{"compound": "reaction Zn(N(CH3)2)(C2H5)* → Zn(C2H5)* + N(CH3)2* on W(110)", "method": "harmonic transition-state theory on optB88-vdW//rev-vdW-DF2", "remark": "the same calculation in rev-vdW-DF2 missed its lab check on barriers; no saddle, as the path falls straight to the products", "log₁₀ of the forward rate constant kf (s⁻¹) at 200 °C": 13.0, "log₁₀ of the forward rate constant kf (s⁻¹) at 300 °C": 13.1, "log₁₀ of the forward rate constant kf (s⁻¹) at 400 °C": 13.1, "log10 of the reverse rate coefficient in s⁻¹ per surface site at 300 °C, for unit coverages of the reacting species": 8.4, "log₁₀ of the surface reaction probability per collision from the gas phase at 300 °C": 0.0}
{"compound": "step in which adsorbed HCOOH and adsorbed F react to give adsorbed HCOO and adsorbed HF on Ir(211)", "method": "harmonic transition-state theory on rev-vdW-DF2", "remark": "this method missed its lab check on barriers; a lower minimum lies just before the saddle; the saddle is mainly another motion than the bond's breaking", "log10 of the forward rate coefficient in s⁻¹ per surface site at 200 °C, for unit coverages of the reactants": 12.3, "log10 of the forward rate coefficient in s⁻¹ per surface site at 300 °C, for unit coverages of the reactants": 12.3, "log10 of the forward rate coefficient in s⁻¹ per surface site at 400 °C, for unit coverages of the reactants": 12.2}
{"compound": "elementary step Rh(PF3)* + * → Rh* + PF3* on Rh(211)", "method": "harmonic transition-state theory on optB88-vdW//rev-vdW-DF2", "remark": "the same calculation in rev-vdW-DF2 missed its lab check on barriers; no saddle, as the path falls straight to the products", "log₁₀ of the forward rate constant kf (s⁻¹) at 200 °C": 11.0, "log₁₀ of the forward rate constant kf (s⁻¹) at 300 °C": 11.2, "log₁₀ of the forward rate constant kf (s⁻¹) at 400 °C": 11.4, "log10 of the reverse rate coefficient in s⁻¹ per surface site at 300 °C, for unit coverages of the reacting species": 10.7}
{"compound": "the reaction Mo(CH2CHCH2)Cp(CO)2* + O* → Mo(CH2CHCH2)(CO)2* + cyclo[CH(O)CHCHCHCH]* on Mo(110)", "method": "harmonic transition-state theory on optB88-vdW//rev-vdW-DF2", "remark": "the same calculation in rev-vdW-DF2 missed its lab check on barriers; the saddle is only one stage's, and another may be higher; DFT didn't follow the whole path", "log10 of the forward rate coefficient in s⁻¹ per surface site at 200 °C, for unit coverages of the reactants": -23.1, "log10 of the forward rate coefficient in s⁻¹ per surface site at 300 °C, for unit coverages of the reactants": -16.9, "log10 of the forward rate coefficient in s⁻¹ per surface site at 400 °C, for unit coverages of the reactants": -12.5, "log10 of the reverse rate coefficient in s⁻¹ per surface site at 300 °C, for unit coverages of the reacting species": -6.6}